DFT results

1. amorphous InGaZnO4 of low density (4.75 g/cm³), In atom (bonded to 5 O; 3.79 Å from the defect) at an O vacancy (charge +2; the missing O was bonded to 2 In and 1 Ga; nearest metals Ga at 1.7 Å, In at 2.5 Å, In at 2.7 Å, Zn at 3.1 Å and In at 3.4 Å): LAK on r2SCAN geometries (remark: such values missed their lab check, which had only other elements; a learned potential made the glass) ¹¹⁵In quadrupole coupling C_Q (eQV_zz/h) 196 MHz